Within detailed balance with unit sticking on rev-vdW-DF2, Co(acac)3 on Co(0001) (acac: acetylacetonate) (remark: this method missed its lab check on binding energies) is found to have a common logarithm of the desorption rate coefficient k_des in s⁻¹ at 200 °C of -7.3, a common logarithm of the desorption rate coefficient k_des in s⁻¹ at 300 °C of -2.3 and a common logarithm of the desorption rate coefficient k_des in s⁻¹ at 400 °C of 1.2.